Cs$_4$ZnSe$_3$ (space group P2$_1$/m)
functional: r2SCAN+rVV10
magnetic moment: 0.00 μB/atom

CsBa4Si5 (space group Cmcm)
functional: r2SCAN+rVV10
remark: the magnetic order is undecided
maximum local magnetic moment: 0.06 Bohr magnetons
net magnetization: 0.02 T
magnitude of the spin polarisation P at the Fermi energy: 8 %

CaLaGe$_3$ (space group Fmmm), (021) surface plane
functional: r2SCAN
workfunction: 3.53 eV

MnSb$_2$SiO$_6$ (space group P-1), neutral oxygen-site vacancy
functional: r2SCAN+U
net moment change per monovacancy (ΔM$_{vac}$): 0.00 Bohr magnetons

RbNaHo2O4 (space group P-6m2)
functional: r2SCAN
remark: 4f levels left out
calculated band-gap energy: 4.52 eV

Zr4InGa11 (space group I4/mmm)
functional: r2SCAN
bulk elastic modulus: 101 GPa

Rh$_3$Bi$_2$ (space group C2/m)
functional: r2SCAN+rVV10
volume: 20.2 A^3/atom

Mg$_3$ZnTe$_4$ (space group P-43m)
functional: a fit to the RPA's screening (on r2SCAN's bands)
inverse screening length μ: 1.11 Å⁻¹